First-principles data

crystal; system; theory; remark; E_seg relative to a substitutional site in bulk Cu (negative if bound) [eV]
Ru at the Σ13 (320) symmetric tilt grain boundary about [001] in fcc Cu; solute on the Cu site 2.7 Å away from the interface plane, boundary area of 0.69 nm² per solute atom; DFT-r2SCAN; this method missed its lab check; -0.04